Calculated properties

clean (110) facet of Mo, reaction AlEt3 → C6H14Al* + H* (by C-H scission; AlEt3 = triethylaluminium) at a full inhibitor layer of aniline (bound by aniline → C6H6N* + ½ H2; 2.6 per nm²), 1.54 nm² cell | r2SCAN+rVV10 | Bader charge of the reacting Mo atom at the transition state 0.17 e | Bader charge of the reacting C atom at the transition state -0.03 e | Bader charge of the reacting H atom at the transition state -0.32 e